A Ge(Al) center (next to 6 Al and 6 Ta) in Ta3Al5 (space group No. 123) (substitution level 1/20) was studied in PET-OMAD-S (machine-learned potential), where its ΔE_sub equals 0.5 eV.

Zn substituting for Cu in CuAg3Cl4 (space group P-43m) (1 in 4) was studied in DFT-PBE, where its ΔE_sub equals -0.2 eV.

Within DFT-PBE, a Cl(Se) center (next to 2 Hg and 2 Zn) in MgZn2HgSe4 (space group No. 25) (substitution level 1/16) is found to have a ΔE_sub of 0.3 eV.

Within SevenNet-0 (machine-learned potential), an I(Te) center (site 2 of 4) in GeBi4Te7 (space group No. 164) (substitution level 1/21) (remark: doubtful: it includes the strain energy of another functional's geometry) is found to have a ΔE_sub of -0.4 eV.

Within DFT-r2SCAN, a Sc(Zr) center in cubic CoZrF6 (substitution level 1/4) (remark: doubtful: the cells may be in different spin or electronic states, so their differences needn't come from the stated change) is found to have a ΔE_sub of 0.3 eV.

Within DFT-r2SCAN, Sn substituting for Ga in calcite-type GaBO3 (space group R-3c) (1 in 8) is found to have a ΔE_sub of 3.0 eV.

As substituting for Si (5-fold site) in SrAuSi3 (space group I4mm) (1 in 15) was studied in DFT-PBEsol, where its ΔE_sub equals 0.1 eV.

Within DFT-PBE, a Ba(La) center in scheelite LaNbO4 (substitution level 1/4) is found to have a ΔE_sub of 4.4 eV.

Within DFT-PBEsol, a P(C) center (5-fold site) in rhombohedral Al4C3 (1-in-12 doping, with +1.5% equibiaxial strain parallel to (0001)) is found to have a ΔE_sub of 1.5 eV.

Within MS2, Hf substituting for Zr in ZrTiH4 (space group C2/m) (1 in 4) (remark: doubtful: it includes the strain energy of another functional's geometry) is found to have a ΔE_sub of 0.2 eV.

Within LAK, Sn substituting for Ga in ScGaN2 (space group R-3m) (1 in 7) (remark: doubtful: it includes the strain energy of another functional's geometry) is found to have a ΔE_sub of 2.2 eV.

An Al(Ge) center in Ta2W2GeSi7 (space group No. 8) (substitution level 1/4) was studied in DFT-PBE (remark: doubtful: it includes the strain energy of another functional's geometry), where its ΔE_sub equals -0.2 eV.

A Bi(Se) center (next to 3 Mo) in WMoSe2Te2 (space group No. 156) (substitution level 1/8) was studied in PET-OMat-S (machine-learned potential) (remark: doubtful: it includes the strain energy of another functional's geometry), where its ΔE_sub equals 1.7 eV.

Within PET-OMat-S (machine-learned potential), Hf substituting for Ta (site 2 of 2) in Ta3Nb2 (space group C2/m) (1 in 15) is found to have a ΔE_sub of 0.3 eV.

Te substituting for As in Nb4AsP3 (space group Pmm2) (1 in 4) was studied in WC (remark: doubtful: it includes the strain energy of another functional's geometry), where its ΔE_sub equals 1.4 eV.

A Pb(Ga) center in Cu2GaAlO4 (space group No. 164) (substitution level 1/4) was studied in revPBE (remark: doubtful: it includes the strain energy of another functional's geometry), where its ΔE_sub equals 4.9 eV.

A Ga(Si) center in BC8 Si (substitution level 1/32) was studied in MS2 (remark: doubtful: it includes the strain energy of another functional's geometry), where its ΔE_sub equals 0.7 eV.

A Bi(Sn) center in SnGe2O6 (space group No. 15) (substitution level 1/4) was studied in DFT-r2SCAN, where its ΔE_sub equals 2.8 eV.

A P(Si) center (site 4 of 9) in ordered Ge0.4375Si0.5625 (space group No. 156) (substitution level 1/27) was studied in SevenNet-0 (machine-learned potential), where its ΔE_sub equals -0.2 eV.

Zn substituting for W in W (space group Im-3m) (1 in 32) was studied in RPBE (remark: doubtful: it includes the strain energy of another functional's geometry), where its ΔE_sub equals 1.2 eV.

An In(Sn) center in ZrSnTe4 (space group No. 164) (substitution level 1/4) was studied in r2SCAN+D3(BJ), where its ΔE_sub equals -0.2 eV.

Within DFT-PBE, Br substituting for Se in a sheet of GaSe (1 in 18) is found to have a ΔE_sub of 1.1 eV.

Within SevenNet-0 (machine-learned potential), an As(S) center in a sheet of GeS (substitution level 1/16) is found to have a ΔE_sub of 1.0 eV.

A Sc(Ti) center in a sheet of Ti3SnS8 (substitution level 1/9) was studied in DFT-r2SCAN (remark: doubtful), where its ΔE_sub equals -0.3 eV.

Within DFT-PBE, a Sb(Ge) center (site 1 of 2) in SnZrGe2Si2N8 (space group No. 6) (substitution level 1/6) is found to have a ΔE_sub of 2.7 eV.

Within MACE-MPA-0 (machine-learned potential), a Nb(Ta) center in a sheet of TaSe2 (substitution level 1/12) is found to have a ΔE_sub of -0.3 eV.

Within DFT-PBE, Mo substituting for Mn in MnB2 (space group P6/mmm) (1 in 8) (remark: doubtful: it includes the strain energy of another functional's geometry) is found to have a ΔE_sub of 0.5 eV.

A Si(N) center in GaN (substitution level 1/18) was studied in DFT-PBE, where its ΔE_sub equals 5.1 eV.

An In(Al) center in CoAlO3 (space group No. 148) (substitution level 1/8) was studied in PET-OMAD-S (machine-learned potential), where its ΔE_sub equals 4.8 eV.

Within MACE-MPA-0 (machine-learned potential), Br substituting for Se (site 2 of 3) in Mo2SSe3 (space group P3m1) (1 in 12) (remark: doubtful: it includes the strain energy of another functional's geometry) is found to have a ΔE_sub of 0.7 eV.

Within DFT-r2SCAN, a Te(Cl) center in K3BaSe2Cl (space group No. 123) (substitution level 1/4) is found to have a ΔE_sub of 3.0 eV.

Within DFT-PBEsol, a La(Sr) center in tetragonal perovskite SrHfO3 (substitution level 1/6) (remark: doubtful) is found to have a ΔE_sub of 0.9 eV.